Al1 Ge2 Nb12 Sb1 (Fm-3), (311) surface plane
functional: GGA-PBEsol
surface energy σ: 2.18 J/m2

hexagonal La2O3 (P-3m1), (01-12) surface plane
functional: r²SCAN
surface energy σ: 0.87 J/m2

Cu2 Pd5 Pr1 (I4/mmm), (100) surface plane
functional: GGA-PBEsol
surface energy σ: 1.60 J/m2

zinc blende BAs, (110) surface plane
functional: r²SCAN
surface energy σ: 1.60 J/m2